At the HSE06 level, Ca2HfTiO6 (P4/mbm) shows a heat of formation of -3.39 eV/atom.